Calculated properties

Q: What does PBEsol give for Sr2CaP4 (Fdd2)?
A: The hole effective mass m_h* harmonically averaged over directions is 1.129 m_0.